DFT (r2SCAN) predicts that CaBiTaO$_{5}$ (Pbca, orthorhombic) has a Bi 6s PDOS per atom integrated over occupied states of 1.7, a barycentre of the filled part of the Bi 6s band referenced to the valence band edge E$_{v}$ of -7.80 eV, a Bi 6p PDOS per atom integrated over occupied states of 1.4, a barycentre of the filled part of the Bi 6p band referenced to the valence band edge E$_{v}$ of -3.30 eV, a Ta 5d PDOS per atom integrated over occupied states of 2.4 and a barycentre of the filled part of the Ta 5d band referenced to the valence band edge E$_{v}$ of -3.56 eV.